DFT results

When NiTi₇Si₈ (space group Pm, #6) (-0.75% isotropic strain within the (001) plane) is calculated with PBEsol, the largest Ni–ligand distance in the first coordination shell is 2.480 Å and the perpendicular strain ε⊥ along the (001) normal is 0.650 %.

We ran PBE on Ni₂Co₂GeSi₃ (space group Pm, #6) (-1.5% isotropic strain within the (001) plane) and found that its largest Ni–ligand distance in the first coordination shell is 2.856 Å and its perpendicular strain ε⊥ along the (001) normal is 1.446 %.

When PtNi3Ge2Si2 (space group Pm) (+1% uniaxial strain along [001]) is calculated with PBEsol, the largest Ni–ligand distance in the first coordination shell is 2.817 Å and the average lateral strain is -0.332 %.

When AlNiTi (space group Amm2, #38) is calculated with LDA, the largest Ni–ligand distance in the first coordination shell is 2.807 Å.

When Ni₂FeMn (space group Pmmm, #47) (uniaxial strain ∥ [001]: -3.6%) is calculated with PBE, the largest Ni–ligand distance in the first coordination shell is 2.603 Å and the average lateral strain is 0.976 %.

When E-phase NiTiSi (+1% isotropic strain within the (001) plane) is calculated with PBE, the largest Ni–ligand distance in the first coordination shell is 2.931 Å and the perpendicular strain ε⊥ along the (001) normal is -0.678 %.

We ran PBEsol on Ni₃Pd₂PtCo₂ (space group Pmm2, #25) and found that its largest Ni–ligand distance in the first coordination shell is 2.666 Å.

When Ni₂CoMn (space group Pmm2, #25) is calculated with PBEsol, the largest Ni–ligand distance in the first coordination shell is 2.490 Å.